DFT results

At the DFT-PBEsol level, CsUCuSe3 (space group #63) (+1% isotropic strain within the (100) plane) shows a d_max from U to its first coordination shell of 2.811 angstrom and an εzz (z normal to the (100) plane) of -0.344 %.

According to DFT-PBEsol, UGe2 (space group #65) (+3% isotropic strain within the (100) plane) has a d_max from U to its first coordination shell of 3.473 angstrom and an εzz (z normal to the (100) plane) of -2.347 %.

According to DFT-r2SCAN, UCdO4 (space group #65) (+0.8% [001] uniaxial strain) has a d_max from U to its first coordination shell of 2.182 angstrom and a mean ε_trans of -0.345 %.

At the DFT-PBEsol level, U3O8 (space group #65) (+0.75% isotropic strain within the (010) plane) shows a d_max from U to its first coordination shell of 2.329 angstrom and an εzz (z normal to the (010) plane) of -0.425 %.